Within MACE-MPA-0 (machine-learned potential), Zr4HfN5 [R-3m, #166] is found to have an elastic constant C44 of 151.0 GPa.

Within PET-MAD-S 1.6 (machine-learned potential), GaInNAs [R3m, #160] is found to have an elastic constant C44 of 31.41 GPa.

Within DFT (r2SCAN), NbTe4 [P4/mcc] is found to have an elastic constant C44 of 15.40 GPa, a Hill-averaged Poisson ratio of 0.240, a longitudinal sound speed in the polycrystalline material of 3.278 km/s, a v_t (polycrystal) of 1.917 km/s and a Debye temperature from elastic constants of 203.7 K.

TiNbCa2O6 [P4/mmm, #123] was studied in SevenNet-l3i5 (machine-learned potential), where its elastic constant C44 equals 51.96 GPa, its ω_max(Γ) of the simulation cell equals 743.3 cm-1, its Hill-averaged Poisson ratio equals 0.316, its longitudinal sound speed in the polycrystalline material equals 8.044 km/s, its v_t (polycrystal) equals 4.169 km/s and its Debye temperature from elastic constants equals 597.7 K.

Within PET-OMAD-S+D3(BJ) (machine-learned potential), InGaSe2 [P63mc] is found to have an elastic constant C44 of 8.68 GPa and a Hill-averaged Poisson ratio of 0.297.

ZnMgSe2 [P3m1, #156] was studied in PET-OMat-S+D3(BJ) (machine-learned potential), where its elastic constant C44 equals 15.46 GPa.

GaInLi3 [R3m, #160] was studied in PET-OMAD-S (machine-learned potential), where its elastic constant C44 equals 22.36 GPa.

Within MACE-MPA-0 (machine-learned potential), InBP2 [P3m1, #156] is found to have an elastic constant C44 of 21.77 GPa, a Hill-averaged Poisson ratio of 0.350, a Vickers hardness (empirical model) of 3.539 GPa, a longitudinal sound speed in the polycrystalline material of 4.886 km/s, a v_t (polycrystal) of 2.346 km/s and a Debye temperature from elastic constants of 298.1 K.